compound & space group & system & theory & remark & result \\
\hline
triclinic BaSi$_{7}$P$_{10}$ & P1, No. 1 & electron self-trapping & r²SCAN & no self-trapped carrier was found & trapping energy 0.00 eV \\
orthorhombic Sc$_{3}$GaTe$_{6}$ & Cmc2$_{1}$, No. 36 & Te interstitial, in the growth regime where the defect forms most readily & r2SCAN+rVV10 with HSE06 band edges & further charges may be stable & formation energy with Fermi level at valence band top (charge 0) 1.68 eV; formation energy with Fermi level at valence band top (charge -2) 3.82 eV \\
β-silicon nitride & P6$_{3}$/m, No. 176 & C-Mg pair ($\mathrm{C_{Si}}$–$\mathrm{Mg_{Si}}$) & HSE & some electrons of C_Si–Mg_Si(-4) may be the host's own; C_Si–Mg_Si(-4) may not be converged & transition level above valence band (-2/-4) 4.99 eV; transition level below conduction band (-2/-4) 0.78 eV \\
tetragonal Li$_{2}$La$_{2}$Ti$_{3}$O$_{10}$ & I4/mmm, No. 139 & (101) face, terminated by a half-occupied layer of O over La & r²SCAN & - & outer atoms move out from slab middle (O) -0.05 Å \\
HgS$_{0.743}$Te$_{0.257}$ & F$\bar{4}$3m, No. 216 & random solid solution & HSE & - & calculated band gap with spin-orbit coupling 0.04 eV; calculated gap bowing 0.49 eV \\
orthorhombic Ga$_{2}$GeO$_{5}$ & Cmcm, No. 63 & Cl replacing O, 8f site, fractional coordinates 0, 0.05, 0.62 & HSE & further charges may be stable & transition level above valence band (+1/0) 4.53 eV; transition level below conduction band (+1/0) 0.02 eV \\
chalcopyrite GaAlAs$_{2}$ & - & O replacing As & r2SCAN with HSE06 band edges & - & unpaired electrons (charge +1) 0.00; unpaired electrons (charge -1) 0.00; unpaired electrons (charge -2) 1 \\
orthorhombic YTi$_{2}$O$_{5}$ & Pmmn, No. 59 & (010) face, terminated by O over Ti & r²SCAN & - & filled surface states above valence top 0.13 eV; tensile surface stress averaged over directions 1.8 N/m \\
monoclinic SrMo$_{3}$O$_{6}$(PO$_{4}$)$_{2}$ & P2$_{1}$/m, No. 11 & (10$\bar{1}$) face, terminated by O over MoO$_{3}$, from the bulk band edges & HSE & - & ionization energy 6.03 eV \\
alpha-alumina & - & C-N pair ($\mathrm{C_{Al}}$–$\mathrm{N_{O}}$) & HSE & C_Al–N_O(+4) has rearranged away from the named sites & transition level above valence band (+4/0) 1.52 eV; transition level below conduction band (+4/0) 6.59 eV \\
BaVO3Cl & Pnma & (001) surface, ending in O over BaO2, from the bulk band edges & r²SCAN & - & ionization energy 7.16 eV \\
tetragonal rutile tin dioxide & - & Ta-vacancy pair ($\mathrm{Ta_{Sn}}$–$\mathrm{v_{Sn}}$) & PBE0 & Ta_Sn–v_Sn can rearrange into a lower defect; v_Sn can rearrange into a lower defect & binding energy (positive if they attract) (Ta_Sn(+1) + v_Sn(-3) → Ta_Sn–v_Sn(-2)) 2.75 eV \\